Calculated properties

Within r²SCAN, the Cu(P) alloy at 900 K is found to have a free energy of segregation to grain boundaries of -0.818 eV, a segregation energy at the deepest site of -1.05 eV and a volume added per dissolved atom of 1.30 Å³.